DFT results

| compound | space group | system | method | lattice constant a [Å] | lattice constant b [Å] | lattice constant c [Å] | density [g/cm³] | mean distance to the nearest neighbour [Å] |
|---|---|---|---|---|---|---|---|---|
| Hg2Cd2S2TeSe | Cm | R3m order | r2SCAN | 7.514 | 4.339 | 14.43 | 6.426 | 2.607 |